First-principles data

formula; symmetry; case; measured; functional; remark; result
TaS₂; -; two-dimensional (2D) nanosheet; -; DFT-PBEsol; -; lowest optical phonon at the zone centre (negative if imaginary) 226.5 cm⁻¹
Pt₇Ni₄; P1̄, #2; biaxial ε∥ = -1%, (010) plane; -; DFT-PBEsol; -; "longest distance from Pt to its first shell of neighbours 2.777 Å; strain normal to the (010) plane 1.091 %"
SrHg3Ga; I4mm; -; -; MACE-MPA-0 (machine-learned potential); without LO-TO splitting; highest zone-center phonon frequency 145 cm-1
NaCN; R3m, #160; -; NaCN (Fm-3m): refractive index 1.45 (at 590 nm); HSE06+BSE; -; "binding energy of the lowest direct exciton 2.674 eV; energy of the lowest bright exciton 4.588 eV; refractive index at 589 nm with excitons 1.655"
CaCu₂SiSe₃Te; Cm, #8; Cm configuration, 44% heteroatomic pairs; -; B1WC; -; theoretical band gap 2.16 eV
NaP₃O₈; C2/m, #12; -3% axial strain in the [001] direction; -; DSH; -; theoretical band gap 9.31 eV
Co₂InAg₃Ru₄; Amm2, #38; -; -; DFT-HSE06; doubtful: it includes the strain energy of another functional's geometry; formation energy 0.13 eV/atom
Rh₈Ge; I4/mmm, #139; -; -; PET-MAD-S 1.6 (machine-learned potential); -; volume 13.8 Å³/atom
V₃InN; Cmcm, #63; -; -; DFT-PBEsol; -; volume 13.1 Å³/atom
Rb₂CrCl₂Br₂; I4/mmm, #139; AFM stacking of FM (001) layers; -; PBEsol+U+SOC; -; theoretical band gap 0.00 eV
Li2ThAs2; P-3m1; -; -; DFT-PBEsol; -; formation energy -1.01 eV/atom
BaLaPt; P4/nmm, #129; -; -; PET-MAD-S 1.6 (machine-learned potential); -; volume 34.0 Å³/atom